Simulation summary

| Compound | Case | Functional | Remark | Total in-plane IR intensity per cell (both components added) [km/mol] |
|---|---|---|---|---|
| α-cristobalite SiO2(101) with 4.9 single silanols per nm² | band of the antisymmetric C-H stretch of CH3 bonded to N (the 2nd highest in wavenumber of 3 such; 3 modes per cell) at the reacting site after the step Hf-O-H* + SiH(NMe2)3 → Hf-O-SiH(NMe2)2* + HNMe2 (earlier: HfCl4 binds at O-H and loses Cl as HCl, then H2O replaces the grafted group's Cl with OH, releasing HCl (three times)), 1.6 nm² cell | GGA-PBEsol | not checked against measurements; the product may have lower forms; rough, from few k-points | 32 |